DFT results

## HfF4 (-111) surface, reaction Hf* + 4 F* + 2 SiCl4(g) → Hf vacancy + HfF2Cl2(g) + 2 SiFCl3(g) at a top Hf atom (originally bonded to 6 F), surface unit cell of 1.78 nm²
ωB97M-V//r2SCAN+rVV10 results
remark: r2SCAN+rVV10 missed its lab check on which materials etch
overall reaction energy per atom removed: 2.27 eV

## MgF2 (110) surface, reaction Mg* + 2 F* + 2 Hacnac(g) → Mg vacancy + Mg(acnac)2(g) + 2 HF(g) (acnac = 4-iminopent-2-en-2-olate) at a top Mg atom (originally bonded to 5 F), surface unit cell of 1.58 nm²
RPBE//r2SCAN+rVV10 results
remark: r2SCAN+rVV10 missed its lab check on which materials etch
overall reaction energy per atom removed: 3.79 eV

## CaF2 (111) surface, reaction Ca* + 2 F* + HCOOH(g) → Ca vacancy + CaF(HCOO)(g) + HF(g) at a top Ca atom (originally bonded to 7 F), surface unit cell of 1.52 nm²
RPBE//r2SCAN+rVV10 results
remark: r2SCAN+rVV10 missed its lab check on which materials etch
overall reaction energy per atom removed: 4.45 eV

## ZnF2 (110) surface, reaction Zn* + 2 F* + 2 Hdmae(g) → Zn vacancy + Zn(dmae)2(g) + 2 HF(g) (dmae = 2-dimethylaminoethoxide) at a top Zn atom (originally bonded to 5 F), surface unit cell of 1.65 nm²
r2SCAN+rVV10 results
remark: this method missed its lab check on which materials etch
overall reaction energy per atom removed: 3.59 eV

## In2O3(111) (bixbyite, Ia-3, fluorinated surface, 3.4 F/nm²), reaction In* + 3 F* + CH3COOH(g) → In vacancy + InF2(CH3COO)(g) + HF(g) at a top In atom (originally bonded to 3 O and 3 F), surface unit cell of 1.78 nm²
HSE06-D3(BJ)//r2SCAN+rVV10 results
remark: r2SCAN+rVV10 missed its lab check on which materials etch
overall reaction energy per atom removed: 5.49 eV

## amorphous GaF3 (a-GaF3), reaction Ga* + 3 F* + PMe3(g) → Ga vacancy + GaF3(PMe3)(g) at a top Ga atom (originally bonded to 5 F), surface unit cell of 1.39 nm²
ωB97M-V//r2SCAN+rVV10 results
remark: not checked against measurements; one site of one small amorphous model
overall reaction energy per atom removed: 1.29 eV

## Ni(111) with an adatom, reaction Ni* + 4 PF3(g) → Ni(PF3)4(g) at the added Ni atom (originally bonded to 3 Ni), 1.30 nm² cell
rev-vdW-DF2//r2SCAN+rVV10 results
remark: not checked against measurements
overall reaction energy per atom removed: -3.02 eV

## fluorinated rutile SnO2(110), with 9.3 F per nm², reaction Sn* + 4 F* + 2 NMe3(g) → Sn vacancy + SnF4(NMe3)2(g) at a top Sn atom (originally bonded to 5 O and 1 F), 1.29 nm² cell
ωB97M-V//r2SCAN+rVV10 results
remark: not checked against measurements; sensitive to the slab's thickness
overall reaction energy per atom removed: 3.05 eV